According to DFT (LDA), H at an interstitial site (H_i) in orthorhombic Sn3Ga5In7Zr5 (F222, orthorhombic) has a binding energy of a single interstitial H atom of -0.50 eV, a change in cell volume induced by one extra hydrogen atom of 3.7 Å³ and a ΔM_tot of the cell on adding one H atom of 0.00 μ_B.
According to DFT-r2SCAN, tetragonal CdMgS2 (I-42d, tetragonal) has a net spin moment of 0.00 μ_B/atom.
At the DFT-r2SCAN level, the (001) tetragonal Pt4Rh3Ta surface (P4/mmm, tetragonal) shows an E_surf of 1.76 J/m2.
According to r2SCAN+rVV10, tetragonal InTlP2 (P-4m2, tetragonal) has a net spin moment of 0.00 μ_B/atom.
According to r2SCAN+DMFT at 600 K, hexagonal Nb3SrO6 (P6_322, hexagonal) (double counting: following, kelvin: 600) has a relative DMFT spectral weight of the magnetic ions at the poorer gap edge (taken as 0 for no gap or a gap set by a wide band) of 0.00 %.
According to r2SCAN+rVV10, the (110) tetragonal Bi2Mg5Se2 surface (I-42d, tetragonal) has an E_surf of 0.58 J/m2.
At the DFT-r2SCAN level, monoclinic Hf5ScC6 (C2/m, monoclinic) shows a net spin moment of 0.00 μ_B/atom.
At the r2SCAN+rVV10 level, the (20-1) monoclinic In2Se5 surface (C2/m, monoclinic) shows an E_surf of 0.16 J/m2.
At the DFT-r2SCAN level, the (01-13) trigonal Hf4N surface (P-3m1, trigonal) shows a work function Φ of 3.71 eV.
According to r2SCAN+rVV10, monoclinic P28S5 (Pc, monoclinic) has a sliding energy barrier of 1.64 meV Å⁻².
According to DFT-HSE06, Hg3ZnS4 (I-42m) has a calculated smallest direct gap of 0.97 eV, a calculated fundamental gap including spin–orbit effects of 0.97 eV, a theoretical density of 6.80 g cm⁻³ and an energy relative to competing phases of 7 meV atom⁻¹.
At the r2SCANh level, Bi3HfGe5BO18 (P1) shows a net spin moment of 0.00 μ_B/atom.